Formula	Symmetry	System	Theory	Result
Ba2NbRuO6	Fm-3m	-	DFT (PBE)	unit cell dimension a 8.145 Å
SnSiO4	P2_12_12	(010) surface, slab thickness = 7.4 Å	SevenNet-0 (machine-learned potential)	surface energy per unit area 0.8 J m⁻²